Computed values

| crystal | space group | system | functional | mean atomic volume [A^3/atom] |
|---|---|---|---|---|
| gadolinium arsenate | I4_1/a | - | r²SCAN | 12.1 |
| MgPb3Sn2S6 | P3m1 | -1% biaxial strain in the (0001) plane | GGA-PBEsol | 23.4 |